HSE06 on r2SCAN geometries predicts that an O atom (bonded to 4 Zn; to 1 In and 3 Zn without the defect; 2.07 Å from the defect) at an O vacancy (charge +2; the missing O was bonded to 1 In and 2 Zn; nearest metals Zn at 1.9 Å, Zn at 2.3 Å, In at 2.4 Å, Zn at 3.3 Å and In at 3.3 Å) in InGaZnO4 quenched into the amorphous state at 270 K ps⁻¹ (remark: such values missed their lab check; a learned potential made the glass) has an electric quadrupole coupling constant C_Q of the O-17 nucleus of 3.15 MHz.